DFT results

Crystal	Space group	Functional	Result
CaGa₂Se₄	I422	r2SCAN+rVV10 shifted to the HSE06 gap	refractive index at long wavelengths 2.52; electronic permittivity 6.36; refractive index at 589 nm 2.68; birefringence at long wavelengths 0.217; birefringence at 589 nm 0.261; Abbe number 13
CaMn2(PO4)2	C2/c	HSE06	calculated band gap 4.9 eV